crystal; symmetry; case; method; remark; ΔHf [eV atom⁻¹]; experiment
Ni4Cu5Ru3; P3m1, No. 156; -; DFT-PBEsol; -; 0.28; -
ordered Sn3.5Si2.5C; R3m, No. 160; -; DFT-PBEsol; -; 0.46; -
Ir4Al5Ge; Cmmm; -; vdW-DF-C09; doubtful: it includes the strain energy of another functional's geometry; -0.55; -
Ga2AsBi; I-42d; -; DFT-PBEsol; -; -0.10; -
Cd3Hg2Se5; Imm2; -; DFT-r2SCAN; -; -0.54; -
Zr5Tl; Cmmm, No. 65; -; PET-OMat-S (machine-learned potential); -; -0.06; -
Mn2FeGa; P4/mmm, No. 123; -; DFT-PBEsol; -; -0.05; -
TiCuB; Cmcm, No. 63; -; PET-OMat-S (machine-learned potential); -; -0.60; -
Ti6RuGa2; P-62m, No. 189; -; DFT-r2SCAN; -; -0.42; -
Ca2CdH6; I4/mmm; -; SevenNet-l3i5 (machine-learned potential); doubtful: it relaxed to a cell whose proportions differ from the given one's by over 8%; -0.24; -
Cr3Ga2; P4/mbm, No. 127; -; TM; "not the ground state; doubtful: it includes the strain energy of another functional's geometry"; 0.27; -
TaTiW4; C2/m, No. 12; -; DFT-r2SCAN; -; -0.08; -
In4NP2Sb; P3m1; -; DFT-r2SCAN; -; -0.07; -
TaNb2Si6; I212121, No. 24; I212121 order with 67% unlike pairs; DFT-HSE06; doubtful: it includes the strain energy of another functional's geometry; -0.60; -
CoCu3Pt4; P4/mmm, No. 123; -; DFT-PBEsol; -; -0.12; -
BaSrIn2Sb2; P-3m1, No. 164; -; DFT-PBEsol; -; -0.64; -
Pb2WTiO6; C2/m, No. 12; -; DFT-r2SCAN; -; -2.11; -
BaPtIrSi2; I-4m2, No. 119; -; MS0; -; -0.69; -
Sc6CuTeSe; P-62m, No. 189; -; PET-OMat-S (machine-learned potential); -; -0.67; -
ordered In0.5Al0.5Te; I4/mcm, No. 140; -; DFT-r2SCAN; -; -0.47; -
VSn2; Fddd, No. 70; -; PET-OMat-S (machine-learned potential); -; -0.07; -
VCrB2; P-1, No. 2; -; SevenNet-0 (machine-learned potential); -; -0.75; -
K6H2ClF3; Cm; -; SevenNet-0 (machine-learned potential); -; -1.73; -
PtZn7; Fm-3m, No. 225; -; vdW-DF3-opt2; -; -0.15; -
CuFe2Se4; C2/m, No. 12; -; DFT-r2SCAN; -; -0.22; -
Ag2HgSiS4; Pmn21; -; SCAN; doubtful: it includes the strain energy of another functional's geometry; -0.41; -
Ni3Al (trinickel aluminide); Cmmm, No. 65; -; PET-OMat-S (machine-learned potential); -; -0.36; Ni3Al (Pm-3m): formation enthalpy = -153.1 kJ/mol
Mo4SnSTe9; Cm; -; DFT-HSE06; doubtful: it includes the strain energy of another functional's geometry; -0.27; -
C10H2F2O2S2; C2/c, No. 15; -; SevenNet-0+D3(BJ) (machine-learned potential); -; -0.28; -
ordered Mg0.5Cd0.5Ag; P4/mmm, No. 123; -; RPA@r2SCAN; -; -0.15; -
C8H9N3O2Se2; P-1, No. 2; -; DFT-r2SCAN; doubtful: it includes the strain energy of another functional's geometry; -0.04; -
Ir2MnZn5; I4/mmm, No. 139; -; DFT-PBEsol; -; -0.14; -